{"compound": "CuHf2Si4", "space_group": "Cmcm", "system": "(001) surface plane, 5.5 Å thick", "method": "PBEsol", "E_vac − E_F [eV]": 4.4}
{"compound": "FeTi2", "space_group": "I4/mmm", "method": "HSE06", "remark": "doubtful: it includes the strain energy of another functional's geometry", "heat of formation [eV atom⁻¹]": 0.1}